First-principles data

Task: estimate the RPBE//r²SCAN+rVV10 result for the reaction S-H* + SiH3(NiPr2) → S-SiH3* + HNiPr2 (first ligand exchange) on Ge(100)-(2×1) with each dimer carrying SH on one atom and H on the other, SH always on the same side of the row (1.28 nm² cell) (remark: r2SCAN+rVV10 missed its lab check on barriers).
Answer: activation barrier from the adsorbed state 0.68 eV, transition state energy with respect to the isolated reactants 1.03 eV, activation energy of the reverse reaction starting from the adsorbed products 0.77 eV and ΔE‡_overall, largest rise from any state to a subsequent one, desorption step included 1.03 eV

Q: What does RPBE//r²SCAN+rVV10 give for the reaction O-H* + VOCl3 → O-VCl3(OH)* (addition across a double bond) on α-cristobalite SiO₂(101) with single silanols (one OH per surface Si) at 4.9 per nm² (1.63 nm² cell) (remark: not checked against measurements; a lower path may exist)?
A: The activation barrier from the adsorbed state is 1.12 eV, the transition state energy with respect to the isolated reactants is 1.56 eV, the reverse reaction barrier is 0.65 eV and the overall energy barrier (largest rise from any state to a later one) is 1.56 eV.